Calculated properties

Calculations on ZrCu₄Al [#216] with r2SCAN meta-GGA yield a distance between nearest copper atoms of 2.44 angstrom, a shortest Cu–Al distance of 2.87 angstrom and a shortest Zr–Cu distance of 2.87 angstrom.